DFT results

Cr3AlC (Pm-3m) by DFT (r2SCAN) -> Curie–Weiss temperature 128 K
orthorhombic Sr2CuRhO5 (Cmc21, orthorhombic) by DFT (r2SCAN) -> Curie–Weiss temperature -50 K
monoclinic Ni5O6 (C2/m, monoclinic) by DFT (r2SCAN) -> Curie–Weiss temperature -256 K
tetragonal Mn3Co (P4/mmm, tetragonal) by DFT (r2SCAN) -> Curie–Weiss temperature -1410 K
tetragonal TaCrIr2 (I4/mmm, tetragonal) by DFT (r2SCAN) -> Curie–Weiss temperature -945 K
Ba3Cu2O6 (I4/mmm) by DFT (r2SCAN) -> Curie–Weiss temperature -190 K
cubic NiPdPtIn (F-43m, cubic) by DFT (r2SCAN) -> Curie–Weiss temperature 22 K
tetragonal CuMnTaO6 (P42nm, tetragonal) by DFT (r2SCAN) -> Curie–Weiss temperature -214 K
MnSbO2At (P21/m) by DFT (r2SCAN) -> Curie–Weiss temperature -182 K
hexagonal Cr2IrC (P63/mmc, hexagonal) by DFT (r2SCAN) -> Curie–Weiss temperature -681 K
rhombohedral Zr2V3Mo (R-3m, rhombohedral) by DFT (r2SCAN) -> Curie–Weiss temperature 12 K
EuPdCd (Pnma) by r2SCAN+U -> Curie–Weiss temperature 24 K
tetragonal Ti2Nb (I4/mmm, tetragonal) by DFT (r2SCAN) -> Curie–Weiss temperature 260 K, fastest spin-wave speed 97 km/s
tetragonal V2MoIn (P4/mmm, tetragonal) by DFT (r2SCAN) -> Curie–Weiss temperature 118 K
LiEuPd2As2 (P-3m1) by r2SCAN+U -> Curie–Weiss temperature -36 K
orthorhombic FeCrO2F2 (Pmm2, orthorhombic) by DFT (r2SCAN) -> Curie–Weiss temperature -420 K
Sc3Zr2Zn (P4/mmm) by DFT (r2SCAN) (remark: The state that began with all its spins parallel has lost its moments, and lies 5.1 meV per spin above this order in r2SCAN, which is far less than parallel spins do in the model. So its spins don't follow the model, and none of these values can be relied on) -> Curie–Weiss temperature -54 K, fastest spin-wave speed 78 km/s, slowest magnon speed 50 km/s
monoclinic RbCoRhSe3 (P21/m, monoclinic) by DFT (r2SCAN) (remark: With all its spins parallel, the crystal lies 71 meV per spin above this order in r2SCAN, which is far more than in the model. So its spins don't follow the model, and none of these values can be relied on) -> Curie–Weiss temperature 5.6 K
tetragonal ordered CoGa0.5Al0.5 (P4/mmm, tetragonal) by DFT (r2SCAN) -> Curie–Weiss temperature -140 K
Zr4MnN2 (Cmcm) by DFT (r2SCAN) -> Curie–Weiss temperature -178 K
tetragonal Ti2AuGa (P4/mmm, tetragonal) by DFT (r2SCAN) -> Curie–Weiss temperature 321 K
orthorhombic BaLa2ScO5 (Immm, orthorhombic) by DFT (r2SCAN) -> Curie–Weiss temperature -232 K
monoclinic Ti4VFe (C2/m, monoclinic) by DFT (r2SCAN) -> Curie–Weiss temperature -159 K
orthorhombic RuBr2Cl (Amm2, orthorhombic) by DFT (r2SCAN) -> Curie–Weiss temperature 23 K